Calculated properties

- monoclinic Ba3Ag2Au2In2 (Cm): TM (remark: doubtful: it includes the strain energy of another functional's geometry) mixing enthalpy with respect to C2/m Ba3Au4In2 and C2/m Ba3Ag4In2 -4.763 meV atom⁻¹